First-principles data

* CuMgInTe3 (C2221): r2SCAN+rVV10 E<sub>f</sub> -0.55 eV/atom